DFT results

| formula | space group | system | method | remark | result | lab value |
|---|---|---|---|---|---|---|
| α-cristobalite SiO2(101) with 2.4 OSiMe3 and 2.4 OH per nm² | - | etch step (*O)Si(CH3)3 + HCl(g) → *OH + SiCl(CH3)3(g) (HCl breaking the last Si-O back bond), 1.63 nm² cell | r2SCAN+rVV10 | - | net Bader charge on the reacting O atom at the saddle point -1.54 e; net Bader charge on the reacting Si atom at the saddle point 2.91 e; net Bader charge on the reacting Cl atom at the saddle point -0.71 e; net Bader charge on the reacting H atom at the saddle point 0.62 e | - |
| reaction Ti(N(CH3)2)4(g) + 2/3 Si3H8(g) → TiSi2(s) + 4 CH3NCH2(g) + 14/3 H2(g) | - | - | optB88-vdW//rev-vdW-DF2 | this method missed its lab check, putting depositions too far uphill | reaction energy (electronic) 4.91 eV; free energy of reaction, ΔG_r, at 200 °C and a partial pressure of 1 bar for each gas -0.11 eV; free energy of reaction, ΔG_r, at 300 °C and a partial pressure of 1 bar for each gas -0.99 eV; free energy of reaction, ΔG_r, at 400 °C and a partial pressure of 1 bar for each gas -1.88 eV | - |
| rhombohedral Ni2LaSi | R-3m | - | RPBE + Boltzmann transport with electron-phonon scattering | the same calculation in r2SCAN missed its lab check | a-axis phonon-limited resistivity at 295 K 14.1 micro-ohm cm; electron-phonon resistivity at 295 K along [001] 51.8 micro-ohm cm; phonon-limited resistivity 3/Tr(σ) at 295 K 18.6 micro-ohm cm; phonon-limited electron mean free path at 295 K, calculated as ρλ divided by the phonon-limited resistivity 5.93 nm | - |
| AuPb2 | I4/mcm | r2SCAN structure | PBEsol | - | average carrier speed at the Fermi level 9.69 ×10⁵ m/s | - |
| additional magnesium atom in the amorphous Ti37Al27C36 matrix | - | largest interstitial voids as initial sites, relaxed, arithmetic mean over sites | PBEsol on r2SCAN geometries | the same calculation in r2SCAN missed its lab check; a learned potential made the glass; single hops understate the barrier to diffusion | lowest single-hop migration barrier 1.18 eV; saddle-point energy of the lowest-barrier hop relative to bulk Mg 1.79 eV | - |
| gas-phase dissociation Nb(O)Me2⁺ → Nb(O)Me⁺ + CH3 | - | - | ωB97M-V//ωB97X-D3(BJ) | not checked against measurements | dissociation energy at 0 K 2.87 eV | - |
| I/NiSi(010) (atomic adlayer, Ni/Si-terminated surface, b < a < c) | - | slab cell with a surface area of 1.16 nm² | r2SCAN+rVV10//rev-vdW-DF2 | not checked against measurements | average formation energy per adsorbate at a coverage of 0.9 nm⁻², relative to gas-phase I2 -1.77 eV; average formation energy per adsorbate at a coverage of 1.7 nm⁻², relative to gas-phase I2 -1.74 eV; average formation energy per adsorbate at a coverage of 2.6 nm⁻², relative to gas-phase I2 -1.77 eV; average formation energy per adsorbate at a coverage of 3.5 nm⁻², relative to gas-phase I2 -1.76 eV; average formation energy per adsorbate at a coverage of 4.3 nm⁻², relative to gas-phase I2 -1.76 eV; average formation energy per adsorbate at a coverage of 5.2 nm⁻², relative to gas-phase I2 -1.72 eV | - |
| interstitial H in amorphous In-Ga-Zn oxide (In:Ga:Zn = 5:1:3) | - | 168-atom sample no. 6 | r2SCAN | a learned potential made the glass; not checked against measurements | mean energy over all O sites relative to the most stable form found, charge +1 0.78 eV; standard deviation of the energy distribution over all O sites, +1 charge state 0.32 eV | - |
| the gas-phase ion-pair formation e⁻ + CH2BrI → CHBrI⁺ + H⁻ + e⁻ | - | - | ωB97M-V//ωB97X-D3(BJ) | not checked against measurements | 0 K thermochemical limit for the reaction 11.28 eV | - |
| InGaZnO4 (amorphous) | - | O atom (of a hydroxyl; neighbours Zn at 1.99 Å (which has 4 O), In at 2.18 Å (6 O), Zn at 2.31 Å (5 O); H at 0.978 Å; 0.98 Å from the defect) at interstitial H (charge +1; as a hydroxyl; nearest metals Zn at 2.3 Å, In at 2.5 Å, Zn at 2.6 Å, Ga at 2.6 Å and Zn at 2.8 Å), smeared by 1 eV, energy axis anchored to the peak position measured for ZnO | LAK with a full core hole on r2SCAN geometries | not checked against measurements; a learned potential made the glass | oxygen K-edge photoabsorption cross section at peak 1 of 3 1.19 Mb; absolute height of the 2nd of 3 peaks in the oxygen K-edge absorption spectrum 0.97 Mb; photoabsorption cross-section σ at the 3rd of 3 O K-edge peaks 0.46 Mb | - |
| a-InGaO (In:Ga = 3:1) | - | O atom (bonded to 2 In and 1 Ga; 2.40 Å from the defect) at interstitial H (charge -1; as H on metal; nearest metals In at 1.8 Å, In at 2.0 Å, Ga at 2.8 Å, In at 3.0 Å and Ga at 3.1 Å) | HSE06 on r2SCAN geometries | such values missed their lab check; a learned potential made the glass; usually not the lowest form at this charge | ¹⁷O C_Q -3.65 MHz | - |
| cubic CoSi | P213 | (201) slab, outer planes as cut: Si/Si/Co/Co at depths of 0.0/0.3/0.4/0.6 Å | RPBE//rev-vdW-DF2 | not checked against measurements | electron work function 4.5 eV | CoSi (P213): work function = 4.87 eV (polycrystal) |
| one Ar atom on free-standing graphene with a six-atom hole (one ring) | - | - | HSE06-D3(BJ) on r2SCAN+rVV10 geometries | r2SCAN+rVV10 missed its lab check on the few such cases measured; partly strain, at r2SCAN+rVV10's lattice constant | energy of the penetration transition state with respect to the free gas 0.39 eV; ΔE‡ for passage through the sheet from the physisorption well 0.51 eV | - |
| Ru | P63/mmc | interstitial O | r2SCAN | not checked against measurements | formation energy relative to the most stable O site 0.00 eV | - |
| diamond cubic Si | Fd-3m | interstitial B, charge -1 | r2SCAN | such values missed their lab check; one k-point can split like atoms by about 0.3 eV; the frozen core may make Si's shifts 10 to 20% too large | Si 2p BE shift vs. defect-free bulk in the initial-state approximation (single atom 3.2 Å from the defect centre, higher-valued of 2 environments at this distance) 0.00 eV; ΔE_B(Si 2p) w.r.t. perfect bulk (initial-state approx., 1 atom, 3.7 Å from defect center) -0.29 eV; initial-state Si 2p core-level binding-energy shift relative to the perfect crystal (single atom 3.9 Å from the defect center, lower value of the 2 inequivalent sites at that distance) -0.40 eV; Si 2p BE(defective) − BE(pristine), initial state only, 2-atom mean for the higher-valued of 2 kinds of site at 3.9 Å from the defect centre -0.26 eV; ΔE_B(Si 2p) w.r.t. perfect bulk (initial-state approx., 1 atom, 4.0 Å from defect center) -0.16 eV; ΔE_B(Si 2p) w.r.t. perfect bulk (initial-state approx., 1 atom, 4.1 Å from defect center) -0.18 eV | - |
| an isolated pair of neutral P and Tl atoms | - | lowest electronic state found, relative to the separate atoms | scalar-relativistic ωB97M-V | not checked against measurements | interaction potential at an internuclear distance of 0.25 Å 11219.4 eV; interaction potential at an internuclear distance of 0.3 Å 7200.2 eV; interaction potential at an internuclear distance of 0.35 Å 4860.7 eV; interaction potential at an internuclear distance of 0.4 Å 3390.6 eV; interaction potential at an internuclear distance of 0.45 Å 2414.9 eV; interaction potential at an internuclear distance of 0.5 Å 1756.9 eV | - |
| orthorhombic Si2N2O | Cmc21 | antisite oxygen on the nitrogen sublattice neighboring the hydrogen interstitial (O_N–H_i), q = -1, S = 1/2, approximately C1 symmetry | PBEsol on HSE06 geometries | this charge is never the stable one | N↑ − N↓ summed over all H atoms 0.08 electrons; N↑ − N↓ summed over all N atoms 0.19 electrons; N↑ − N↓ summed over all O atoms 0.22 electrons; N↑ − N↓ summed over all Si atoms 0.50 electrons | - |
| one He atom on free-standing monolayer h-BN with a four-atom hole (one N and its three neighbours) whose 6 rim atoms each carry one H | - | activated complex for permeation | HSE06-D3(BJ) on r2SCAN+rVV10 geometries | - | computed E_g at Γ (74-atom periodic sheet) 5.60 eV | - |
| monoclinic HfO2 | P21/c | tin dopant on a hafnium site (Sn_Hf), charge state -2, free-carrier scattering neglected, defect concentration 1 × 10²⁰ cm⁻³, T = 300 K, RTA | PBEsol (partly with r2SCAN force constants) + T-matrix and Boltzmann transport | the same calculation in r2SCAN missed its lab check on dopants that give free carriers; the defect's scattering is probably a little low; the host's anharmonic force constants fit less well than usual | cut-off frequency below which phonon modes account for 50% of the lattice heat conduction 2.1 THz; phonon mean free path at 50% cumulative thermal conductivity 38 nm | - |
| gas-phase dissociation CoCp(CO)(N2)⁺ → CoCp(CO) + N2⁺ | - | - | ωB97M-V//ωB97X-D3(BJ) | not checked against measurements; the double hybrid and the other functionals disagree | dissociation energy at 0 K 9.53 eV | - |
| amorphous In-Ga-Zn-O (In:Ga:Zn = 2:1:2) | - | O atom (bonded to 3 In and 1 Zn; 2.46 Å from the defect) at an O vacancy (charge +2; the missing O was bonded to 2 In, 1 Ga and 1 Zn; nearest metals Ga at 2.1 Å, Zn at 2.4 Å, In at 2.4 Å, In at 2.6 Å and Ga at 3.2 Å) | LAK on r2SCAN geometries | such values missed their lab check; a learned potential made the glass | ¹⁷O C_Q 3.03 MHz | - |
| N2H4* → 2 NH2* on NH-precovered Ir(111) (3.9 NH/nm²) | - | slab cell with a surface area of 1.03 nm² | harmonic transition-state theory on rev-vdW-DF2 | this method missed its lab check on clean surfaces' barriers; the layer has a lower arrangement that the search missed; the search may have missed a lower arrangement of the layer | decadic logarithm of the forward rate coefficient in s⁻¹ at 200 °C 8.9; decadic logarithm of the forward rate coefficient in s⁻¹ at 300 °C 9.5; decadic logarithm of the forward rate coefficient in s⁻¹ at 400 °C 9.9; log₁₀(k_−1/s⁻¹), reverse step, per site with θ = 1 for each reacting adsorbate, T = 300 °C 2.9 | - |
| clean MgO(100) surface | - | surface O atom (bonded to 4 Mg, and to Al of the adsorbate; 0.3 Å above the adsorbate-free surface's top heavy atom) beside intact adsorbed AlMe2Cl, surface coverage 0.71 nm⁻² | r2SCAN on r2SCAN+rVV10 geometries | - | ground-state partial charge on O from Bader analysis -1.71 e; Bader charge of O with the core hole (hole charge included) -0.99 e | - |
| first transition state in the aqueous cleavage of the Si-N bond of Si(OSiH3)2(OH)-NHSiH3 (a cluster model of silicon oxynitride) by F⁻ | - | 3 further explicit waters, etchant at 1 mol/L, associative path; at this point: Si-F forms | B3LYP-D4/C-PCM | - | d(Si–N) for the bond to the leaving group 1.710 Å; imag. freq. (abs. value) 117 cm⁻¹; bond-forming Si–F distance 2.266 Å; entering group–reaction centre–leaving group angle 82 deg | - |